Calculated properties

Task: estimate the optB88-vdW result for ZrAgZn2 (Fm-3m) (remark: without LO-TO splitting).
Answer: top optical phonon 215 cm-1

Task: estimate the PBE0-1/3 result for Li4AgBr5 (R3m).
Answer: calculated smallest direct gap 5.226 eV

Task: estimate the LDA result for K2InH5 (P4/mmm).
Answer: bulk modulus 21 GPa

Task: estimate the SCAN result for VPd6In (P4/mmm).
Answer: density of states within about 0.2 eV of the Fermi level 0.643 states/eV per atom, spin polarisation near the Fermi level 34.77 % and largest spin moment on one atom 1.388 μB

Q: What does DD-RSH-CAM give for AlBN2 (P-4m2)?
A: The calculated smallest direct gap is 5.325 eV.

Q: What does HSE06 give for Rh3Sn (Pm-3m)?
A: The volume is 14.9 Å³/atom.

Q: What does PET-OMat-S (machine-learned potential) give for Zr2ZnN (C2/m)?
A: The volume is 16.3 Å³/atom.

Task: estimate the HSE06 result for GeSiS4 (I-4).
Answer: calculated band gap 3.71 eV

Q: What does HSE12s give for Ti2Mo2S5Te3 (P3m1) (+1.5% uniaxial strain along [1-100])?
A: The calculated band gap is 0.00 eV.

Q: What does PET-MAD-S 1.6+D3(BJ) (machine-learned potential) give for delafossite AgAlO2 (R-3m) (+1.6% biaxial strain in the (0001) plane, other dimensions held)?
A: The energy relative to the unstrained cell is 6.639 meV/atom and the mean in-plane stress, positive in tension is 5.871 GPa.

Task: estimate the r2SCAN+SOC result for Ga2Al3P5 (I-4m2).
Answer: energy of formation -0.66 eV/atom

Task: estimate the PET-OMat-S (machine-learned potential) result for Cu2HfSTe2 (C2/m).
Answer: bulk modulus 45 GPa

Q: What does LDA give for PtSnS (Pca21) (remark: doubtful)?
A: The hole mass (harmonic mean over directions) is 0.385 m_e.

Task: estimate the PBEsol result for Ti2WCu (P4/mmm).
Answer: elastic Debye temperature 340.1 K

Q: What does LDA give for MoSi2-type Au2Al (-0.5% biaxial strain in the (001) plane)?
A: The lowest optical phonon at the zone centre (negative if imaginary) is 103.1 cm⁻¹.

Q: What does LDA give for WMo2Re (P4/mmm)?
A: The volume is 14.9 Å³/atom.

Q: What does HSE06 give for Cd2Zn2Se3Te (Pm) (+4.5% shear strain between [001] and [010])?
A: The mean distance to the nearest neighbour is 2.536 Å, the shortest distance from Zn to its first shell of neighbours is 2.466 Å and the longest distance from Zn to its first shell of neighbours is 2.689 Å.

Task: estimate the r2SCAN result for Mg3CdZn2O6 (P3m1).
Answer: volume 12.5 Å³/atom

Q: What does PET-OMAD-S (machine-learned potential) give for α-NaFeO2-type SrHfN2 (R-3m)?
A: The elastic constant C44 is 113.1 GPa, the Poisson's ratio (Hill average) is 0.205, the longitudinal speed of sound in a polycrystal is 6.072 km/s, the transverse speed of sound in a polycrystal is 3.699 km/s and the elastic Debye temperature is 505.6 K.

Q: What does EAM (force field) give for Ti8Mo2CoNi (I4/mmm)?
A: The shear modulus (Hill average) is 48.25 GPa, the Young's modulus (Hill average) is 129.2 GPa, the elastic constant C11 is 231.9 GPa, the elastic constant C12 is 60.04 GPa, the elastic constant C13 is 121.6 GPa and the elastic constant C33 is 141.1 GPa.

Task: estimate the PBEsol result for Rb2PN5 (Fmmm).
Answer: energy of formation -0.03 eV/atom

Q: What does r2SCAN+SOC give for HfTiGe2 (P2/m)?
A: The volume is 17.3 Å³/atom.

Q: What does mBEEF give for TiRh4 (I4/m)?
A: The calculated band gap is 0.00 eV.

Task: estimate the LDA result for W2GaP (P4mm).
Answer: energy of formation -0.16 eV/atom